{"compound": "H interstitial in amorphous In-Zn-O (In:Zn = 1:3)", "system": "site average, O bonded to 1×In + 4×Zn", "method": "DFT-r2SCAN", "remark": "a learned potential made the glass; not checked against measurements", "energy referenced to the average over O sites, charge +1 [eV]": 0.14}